| compound | space group | system | theory | distance from the Bi atom to its nearest neighbour, P (charge +2) [Å] | displacement of the Bi atom from the lattice site (charge +2) [Å] |
|---|---|---|---|---|---|
| ordered Ga0.75Al0.25P | P-43m | bismuth substituting for aluminum, ordered alloy | DD-RSH-CAM | 2.55 | 0.00 |